Within DFT-r2SCAN, Cd2O6SrTe in R-3 is found to have a m_e* of 0.31 m_0.

Within PET-MAD-S 1.6 (machine-learned potential), ZrNbGe2Sb2 in P4mm is found to have a cell volume per atom of 20.2 Å³ per atom.

ZrNiCdAl in P-6m2 was studied in DFT (LDA), where its electronic density of states near the Fermi level (within about 0.2 eV) equals 0.452 states/eV per atom.

F6NiSc in R-3 was studied in PET-OMat-S (machine-learned potential), where its cell volume per atom equals 13.8 Å³ per atom.

C3HfTa2 in Immm was studied in rSCAN, where its electronic density of states near the Fermi level (within about 0.2 eV) equals 0.262 states/eV per atom.

Within DFT-r2SCAN, CsCdP in P4/nmm (remark: doubtful) is found to have a reciprocal of the direction-averaged inverse hole effective mass of 0.550 m_0.

Sr3TaN3 in Cmcm (on the lattice of Ca3TaN3) was studied in DFT-PBEsol, where its calculated lowest direct bandgap equals 1.006 eV.

Within HISS, MgZn5 in R32 is found to have a calculated E_g of 0.00 eV. Measurements on MgZn5 (phase not stated) find a band gap of 0 eV (metallic, no gap).

Ag2AlBa2 in Immm (in the Sr2Ag2Al lattice) was studied in DFT-r2SCAN, where its lowest optical phonon frequency at Γ (imaginary shown as negative) equals 68.87 1/cm.

Within DFT-PBEsol, AgCuV2 in P4mm is found to have a cell volume per atom of 13.7 Å³ per atom.

SrPdAg4 in P-6m2 (-3% biaxial strain in the (10-10) plane) was studied in DFT-HSE06, where its electronic density of states near the Fermi level (within about 0.2 eV) equals 0.274 states/eV per atom, its strain energy equals 16.62 meV per atom and its ⟨σ_∥⟩ (tension positive) equals -4.101 GPa.

PtTiZn in P4/nmm was studied in DFT-HSE06 (remark: without LO-TO splitting), where its highest Γ-point phonon frequency equals 286 1/cm.

Within SevenNet-l3i5+D3(BJ) (machine-learned potential), B2PSb in R3m (uniaxially strained by +2% along [11-20]) is found to have a lowest optical phonon frequency at Γ (imaginary shown as negative) of 77.46 1/cm.

Within PBEsol+DMFT, Al4Ru in P-6m2 (in the AgAl4 lattice) is found to have a largest persistent d-electron local moment in the paramagnet of 0.053 Bohr magnetons, a largest unscreened (instantaneous) d-shell local moment of 1.440 Bohr magnetons and a ratio of the quasiparticle effective mass to the band mass of 1.070.

Within DFT-PBEsol, AlGaIn2N4 in R3m is found to have a lowest optical phonon frequency at Γ (imaginary shown as negative) of 64.71 1/cm, a direction-averaged lattice contribution to the thermal conductivity at 300 K of 63.36 W/m-K, a phonon thermal conductivity perpendicular to the c-axis at 300 K of 72.79 W/m-K and a direction-averaged lattice contribution to the thermal conductivity at 300 K with every element isotopically pure of 65.17 W/m-K.

Within DFT-PBEsol, SrLaCu2P2 in P-3m1 (on the lattice of SrLaPt2P2) is found to have a bulk resistivity at room temperature of 55.4 μΩ cm.